Simulation summary

## Ag2MgSc [Fm-3m]
PBE results
bulk modulus B: 73 GPa

## AsBIn2P2 [Imm2]
MACE-MPA-0 (machine-learned potential) results
bulk modulus B: 67 GPa

## Ni3Pd2PtSi3 [Pm]
MACE-MPA-0 (machine-learned potential) results
bulk modulus B: 166 GPa

## CoFeLa2O6 [C2/c]
PET-OMat-S (machine-learned potential) results
bulk modulus B: 141 GPa

## S3Sb2 [R-3m]
PBE+D3(BJ) results
bulk modulus B: 39 GPa
experiment: S3Sb2 (Pnma): bulk modulus = 26.9 GPa

## bct Sn [I4/mmm]
r2SCAN results
bulk modulus B: 51 GPa
experiment: bulk modulus = 56.65 GPa (body-centered tetragonal, high-pressure phase, extrapolated to zero pressure, diamond anvil XRD)

## CaCu2O4Sr [P4/mmm]
SevenNet-l3i5 (machine-learned potential) results
bulk modulus B: 114 GPa

## Co3GeSi2Zr3 [P-62m]
SevenNet-0 (machine-learned potential) results
bulk modulus B: 156 GPa